[PBEsol] TiIn (P-6m2): magnetization M = 0.22 μB per atom
[r2SCAN] LaMn2Si2 (101) (I4/mmm), 7.4 Å slab: magnetization M = 1.08 μB per atom
[r2SCAN] D03 triiron silicide (110), 9.9 Å slab: magnetization M = 1.77 μB per atom
[PBE] Co (Fm-3m): magnetization M = 1.66 μB per atom; vs experiment: saturation moment per atom = 1.751 μB (β)
[LDA] Pb2HfRuO6 (P4/mmm): magnetization M = 0.03 μB per atom
[PBEsol] C40 vanadium disilicide (0001) (P6422), 6.3 Å slab: magnetization M = 0.28 μB per atom
[PBE] bcc Fe (Im-3m), (111) surface, 4.0 Å film: magnetization M = 2.69 μB per atom
[PBEsol] rock-salt chromium nitride (110) (Fm-3m), 8.6 Å slab (remark: not the ground state; doubtful: the cells may be in different spin or electronic states, so their differences needn't come from the stated change): magnetization M = 0.21 μB per atom
[PBEsol] Na2CoRuO4 (C2/m), (010) surface, 6.1 Å film (remark: doubtful): magnetization M = 0.56 μB per atom
[r2SCAN] RhCo, (001) slab, ~8 Å slab cut parallel to {10-11} of the hexagonal parent structure, with Ni occupying the outermost Co sites: magnetization M = 1.15 μB per atom
[PBEsol] lithium iron(III) oxide (LiFeO2) (I41/amd), (001) facet, 8.1 Å slab: magnetization M = 0.94 μB per atom
[PBEsol] CoCu (11-20) (P-6m2), 6.1 Å slab: magnetization M = 0.84 μB per atom